the Mo (bcc) grain boundary (Σ3, twist, (110) plane) with Cl solute (one segregated atom for every 0.84 nm² of boundary) was studied in DFT-r2SCAN (remark: only its sign was checked against measurements), where its Rice-Wang change in work of separation per solute atom, solute left in its as-cleaved position (negative if embrittling) equals -4.49 eV and its ΔW_sep (solute at its as-cleaved surface site) equals -0.85 J/m².

Within rev-vdW-DF2, the dissociation of adsorbed CH3CCH into adsorbed CH3CC and H on Mo/N-terminated β-Mo2N(001) is found to have a breaking C-H bond distance at the TS of 1.54 Å, an absolute value of the transition-state imaginary frequency, frozen slab of 765 cm^-1, a q_Bader(ads) at the TS of -1.04 e and a change in forward activation energy on including zero-point energy of -0.10 eV.

CH3N(C)CH2 on W(110) was studied in optB88-vdW//rev-vdW-DF2 (remark: the same calculation in rev-vdW-DF2 missed its lab check), where its E_f [CH4(g)/NH3(g)/H2(g) reference] equals 2.05 eV.

Zr replacing Al in RuAl [Pm-3m] was studied in RPBE + defect scattering theory (remark: not checked against measurements), where its dilute-limit defect resistivity per at.% equals 4.07 μΩ cm per at.%.

vacant O site near the boundary between non-crystalline HfO2 and non-crystalline InGa3Zn2O8 (site in the amorphous InGa3Zn2O8 film, 0.7 Å off interface 2, bonds to 1 gallium, 1 hafnium and 1 zinc) was studied in HISS (remark: one site in one model; shallow levels aren't counted; a lower structure may be missing), where its stable defect charge from VBM to CBM of amorphous InGa3Zn2O8 equals 2 e.

Within PBEsol (partly with r²SCAN force constants) + T-matrix, Ba on Mg's site in MgO [Fm-3m] (neutral) (remark: not checked against measurements) is found to have a resonance frequency for phonon scattering of 3.2 THz.

an Zn atom dissolved interstitially in amorphous Si3N4 (ensemble mean over amorphous models, lowest-energy site in each) was studied in DFT-r2SCAN (remark: not checked against measurements; a learned potential made the glass; the guest binds to a flaw of the glass in some cells; a charge between them is left out, as it didn't stay on the guest), where its (2+/0) thermodynamic transition level above the valence band edge equals 1.30 eV.

Ag at a substitutional site in Al [Fm-3m] was studied in DFT-r2SCAN, where its relaxation volume in a 216-site supercell equals 1.9 Å^3 and its nearest defect atom–Al distance equals 2.84 Å.